First-principles data

Q: What does PBE+D3(BJ) give for a two-dimensional structure of beta-TeO$_{2}$ (space group Pbca) (1 monolayer)?
A: The mean distance to the nearest neighbour is 1.936 Å, the height between the outermost atoms is 4.064 Å, the lattice constant a is 5.184 Å and the lattice constant b is 5.716 Å.

Q: What does DFT-PBEsol give for orthorhombic Hf$_{4}$CN(010) (space group Cmmm) (slab thickness = 15.1 Å)?
A: The mean distance to the nearest neighbour is 2.217 Å, the distance between the film's outermost nuclei is 14.14 Å and the shortest distance between two atoms is 2.177 Å.

Q: What does DFT-PBEsol give for the (110) surface of Co3Pd (space group Pmmm) (6.2 Å film)?
A: The mean distance to the nearest neighbour is 2.419 Å, the distance between the film's outermost nuclei is 4.302 Å and the shortest distance between two atoms is 2.344 Å.

Task: estimate the DFT (r2SCAN) result for columbite-type SnO$_{2}$(001) (slab thickness = 5.3 Å).
Answer: mean distance to the nearest neighbour 2.002 Å, distance between the film's outermost nuclei 4.326 Å and shortest distance between two atoms 1.972 Å

Task: estimate the DFT (r2SCAN) result for a sheet of Ga4TeSeS2.
Answer: mean distance to the nearest neighbour 2.400 Å, height between the outermost atoms 5.311 Å, lattice constant a 7.517 Å, lattice constant b 7.520 Å, mean distance from Se to its 3 nearest neighbours 2.466 Å and mean distance from Te to its 3 nearest neighbours 2.631 Å

Task: estimate the DFT-PBEsol result for rhombohedral Mo$_{3}$CP$_{2}$(10-10) (space group R32) (slab thickness = 6.2 Å).
Answer: mean distance to the nearest neighbour 2.205 Å, distance between the film's outermost nuclei 5.234 Å and shortest distance between two atoms 1.977 Å

Task: estimate the DFT-PBEsol result for dhcp Ag(0001) (slab thickness = 4.7 Å).
Answer: mean distance to the nearest neighbour 2.872 Å, distance between the film's outermost nuclei 2.353 Å and shortest distance between two atoms 2.872 Å

Task: estimate the DFT-PBEsol result for monoclinic AuIn$_{4}$(100) (space group C2/m) (slab thickness = 9.2 Å).
Answer: mean distance to the nearest neighbour 2.854 Å, distance between the film's outermost nuclei 8.078 Å and shortest distance between two atoms 2.742 Å

Task: estimate the DFT-PBE result for a (001)-oriented film of CsCl (~11 Å thick, outermost Cs replaced by Tl).
Answer: mean distance to the nearest neighbour 3.268 Å, height between the outermost atoms 6.659 Å and distance from a replaced site to the nearest atom of the rest of the film 3.207 Å

Task: estimate the DFT-PBEsol result for anti-NiAs-type NbN(10-10) (slab thickness = 7.7 Å).
Answer: mean distance to the nearest neighbour 2.137 Å, distance between the film's outermost nuclei 6.402 Å and shortest distance between two atoms 2.110 Å

Task: estimate the DFT-PBEsol result for tetragonal Ca$_{3}$CdO$_{4}$(110) (space group P4/mmm) (slab thickness = 9.5 Å).
Answer: mean distance to the nearest neighbour 2.324 Å, distance between the film's outermost nuclei 7.099 Å and shortest distance between two atoms 2.316 Å

Q: What does DFT (r2SCAN) give for orthorhombic Sr$_{3}$As$_{4}$(010) (space group Fdd2) (slab thickness = 8.9 Å)?
A: The mean distance to the nearest neighbour is 2.768 Å, the distance between the film's outermost nuclei is 7.328 Å and the shortest distance between two atoms is 2.469 Å.

Task: estimate the DFT-PBE result for monoclinic CuIn$_{2}$(010) (space group C2/m) (slab thickness = 3.5 Å).
Answer: mean distance to the nearest neighbour 2.616 Å, distance between the film's outermost nuclei 1.790 Å and shortest distance between two atoms 2.616 Å

Q: What does DFT-PBE give for the (11-20) surface of CrMoCN (space group P3m1) (7.0 Å film) (remark: doubtful)?
A: The mean distance to the nearest neighbour is 1.960 Å, the distance between the film's outermost nuclei is 5.559 Å and the shortest distance between two atoms is 1.874 Å.

Q: What does DFT-PBEsol give for monoclinic HfZrTi$_{4}$N$_{6}$(100) (space group C2/m) (slab thickness = 4.6 Å)?
A: The mean distance to the nearest neighbour is 2.102 Å, the distance between the film's outermost nuclei is 3.090 Å and the shortest distance between two atoms is 2.041 Å.

Q: What does DFT-PBE give for orthorhombic PtNiSi$_{2}$(100) (space group Pmn2$_{1}$) (slab thickness = 5.3 Å)?
A: The mean distance to the nearest neighbour is 2.307 Å, the distance between the film's outermost nuclei is 3.391 Å and the shortest distance between two atoms is 2.250 Å.

Q: What does DFT (LDA) give for the (11-20) surface of InAlPAs (space group R3m) (6.1 Å film)?
A: The mean distance to the nearest neighbour is 2.412 Å, the distance between the film's outermost nuclei is 4.774 Å and the shortest distance between two atoms is 2.330 Å.

Q: What does PBE+D3(BJ) give for a 2D form of rhombohedral Bi₂SSeTe (space group R3m, no. 160) (2 ML)?
A: The mean distance to the nearest neighbour is 2.943 Å, the height between the outermost atoms is 16.58 Å and the mean spacing of the layers is 9.637 Å.

Task: estimate the DFT-PBEsol result for the (11-20) surface of CuPt-ordered InGaP2 (space group R3m) (4.0 Å film).
Answer: mean distance to the nearest neighbour 2.296 Å, distance between the film's outermost nuclei 2.901 Å and shortest distance between two atoms 2.196 Å

Task: estimate the DFT-PBE result for face-centered cubic Co(110) (slab thickness = 12.4 Å).
Answer: mean distance to the nearest neighbour 2.427 Å, distance between the film's outermost nuclei 10.98 Å and shortest distance between two atoms 2.372 Å

Q: What does DFT-PBEsol give for the (010) surface of MgZnO2 (space group Cm) (4.9 Å film)?
A: The mean distance to the nearest neighbour is 1.902 Å, the distance between the film's outermost nuclei is 3.278 Å and the shortest distance between two atoms is 1.854 Å.

Task: estimate the DFT-PBE result for hexagonal TaNb$_{2}$P$_{3}$(11-20) (space group P-6m2) (slab thickness = 10.0 Å).
Answer: mean distance to the nearest neighbour 2.502 Å, distance between the film's outermost nuclei 8.365 Å and shortest distance between two atoms 2.456 Å

Task: estimate the DFT-PBEsol result for the (11-20) surface of Ni2AuInBi (space group P3m1) (8.7 Å film).
Answer: mean distance to the nearest neighbour 2.591 Å, distance between the film's outermost nuclei 7.005 Å and shortest distance between two atoms 2.544 Å

Q: What does DFT (r2SCAN) give for the (001) surface plane of white tin (Sn) (slab thickness = 4.0 Å)?
A: The mean distance to the nearest neighbour is 2.957 Å, the distance between the film's outermost nuclei is 2.984 Å and the shortest distance between two atoms is 2.938 Å.